Simulation summary

According to DFT (r2SCAN), a Ta_Ru center in Al3Ru2 (space group I4/mmm, #139) has a Bader charge of Ta of 0.35 e, a magnetic moment of Ta of 0 μB, a relaxation volume of 8.3 Å³, a shortest Ta-Ru distance of 2.51 Å and a shortest Ta-Al distance of 2.73 Å.